{"formula": "ScW", "sg": "P4/nmm", "case": "on the lattice of TiW", "xc": "r2SCAN", "DOS within ~0.2 eV of E_F [states/eV per atom]": 0.725, "Fermi-surface average of v_F [10⁵ m/s]": 4.019, "intraband plasma frequency ω_p (isotropic average) [eV]": 4.967, "intraband plasma energy for polarisation parallel to the basal plane [eV]": 5.443, "Drude plasma energy ħω_p along the c axis [eV]": 3.841, "direction-averaged ρλ [10⁻¹⁶ Ω m²]": 10.57}
{"formula": "Pd4TiMg3", "sg": "P4/mmm, no. 123", "xc": "TPSS", "remark": "doubtful", "DOS within ~0.2 eV of E_F [states/eV per atom]": 0.592}
{"formula": "Zr2N", "sg": "Pnnm, no. 58", "xc": "vdW-DF-cx", "DOS within ~0.2 eV of E_F [states/eV per atom]": 0.522}
{"formula": "HfPt2Au", "sg": "I4/mmm", "case": "+1% biaxial strain in the (001) plane, other dimensions held", "xc": "PBEsol", "DOS within ~0.2 eV of E_F [states/eV per atom]": 0.291, "Fermi-surface average of v_F [10⁵ m/s]": 6.782, "energy relative to the unstrained structure [meV atom⁻¹]": 4.838, "half-trace of the in-plane stress tensor (compression negative) [GPa]": 4.658}
{"formula": "InAuPdTi", "sg": "F-43m, no. 216", "case": "constrained to the TiPdCuIn lattice", "xc": "r2SCAN", "DOS within ~0.2 eV of E_F [states/eV per atom]": 0.515, "Fermi-surface average of v_F [10⁵ m/s]": 4.641, "intraband plasma frequency ω_p (isotropic average) [eV]": 4.507, "direction-averaged ρλ [10⁻¹⁶ Ω m²]": 12.40}
{"formula": "CoFeCrGe", "sg": "F-43m, no. 216", "xc": "r2SCAN", "remark": "doubtful: the cells may be in different spin or electronic states, so their differences needn't come from the stated change", "DOS within ~0.2 eV of E_F [states/eV per atom]": 0.954, "Fermi-surface average of v_F [10⁵ m/s]": 2.605, "DOS spin polarization near E_F [%]": -46.40, "highest spin moment of any atom [μ_B]": 2.677}
{"formula": "NiFe2Hf3", "sg": "P4/mmm, no. 123", "case": "uniaxial strain ∥ [100]: +3%", "xc": "HSE06", "DOS within ~0.2 eV of E_F [states/eV per atom]": 0.658, "uniaxial stress (tension positive) [GPa]": 6.013}
{"formula": "Ge9C", "sg": "R3m, no. 160", "case": "uniaxial strain ∥ [0001]: +0.8%", "xc": "PBEsol", "DOS within ~0.2 eV of E_F [states/eV per atom]": 0.084, "energy relative to the unstrained structure [meV atom⁻¹]": 0.665, "uniaxial stress (tension positive) [GPa]": 1.269}
{"formula": "InAu4Lu", "sg": "Cmmm, no. 65", "xc": "SOGGA11", "DOS within ~0.2 eV of E_F [states/eV per atom]": 0.337}
{"formula": "AlNiTa", "sg": "Imma, no. 74", "xc": "PBEsol", "DOS within ~0.2 eV of E_F [states/eV per atom]": 0.881, "Voigt–Reuss–Hill shear modulus [GPa]": 128.4, "E_VRH [GPa]": 318.0, "Poisson's ratio from the Hill-averaged bulk and shear moduli": 0.239, "longitudinal wave velocity of the polycrystalline aggregate [km/s]": 5.887, "polycrystalline transverse sound velocity [km/s]": 3.450}
{"formula": "FeTi4", "sg": "I4/m, no. 87", "case": "at a pressure of 6 GPa", "xc": "HSE06", "DOS within ~0.2 eV of E_F [states/eV per atom]": 0.823}
{"formula": "ScPdPtSn", "sg": "F-43m", "xc": "r2SCAN", "DOS within ~0.2 eV of E_F [states/eV per atom]": 0.444, "Fermi-surface average of v_F [10⁵ m/s]": 5.911, "intraband plasma frequency ω_p (isotropic average) [eV]": 4.954, "direction-averaged ρλ [10⁻¹⁶ Ω m²]": 13.07}